First-principles data

- NH + N channel of gas-phase N<sub>2</sub>H dissociation, parent molecule: diazenyl radical: CCSD(T)//ωB97X-D3(BJ) (remark: not checked against measurements; the neutral has a lower form) dissociation energy at 0 K 5.84 eV
- WF<sub>4</sub> + S channel of gas-phase WSF<sub>4</sub> dissociation: PBE0-D3(BJ)//ωB97X-D3(BJ) (remark: not checked against measurements) dissociation energy at 0 K 5.01 eV
- gas-phase dissociation HfI(NMe2)2 → Hf(NMe2)2 + I: B2GP-PLYP-D3(BJ)//ωB97X-D3(BJ) (remark: not checked against measurements) dissociation energy at 0 K 3.83 eV
- ClNO + O channel of gas-phase ClNO<sub>2</sub> dissociation: ωB97M-V//ωB97X-D3(BJ) (remark: not checked against measurements) dissociation energy at 0 K 3.02 eV